{"compound": "TiGeO4", "space_group": "F-43m", "method": "DFT-PBEsol", "effective mass of electrons [m_0]": 4.15}
{"compound": "magnesium zinc oxide MgZnO2", "space_group": "P3m1", "method": "r2SCAN+rVV10", "effective mass of electrons [m_0]": 0.32}
{"compound": "Zn5Se2Te3", "space_group": "I-4m2", "method": "DFT (LDA)", "effective mass of electrons [m_0]": 0.09}
{"compound": "strontium titanium lead oxide Sr2TiPbO6", "space_group": "P4/mmm", "method": "DFT-PBE", "remark": "doubtful: the gap is so narrow that the bands may be inverted", "effective mass of electrons [m_0]": 0.19}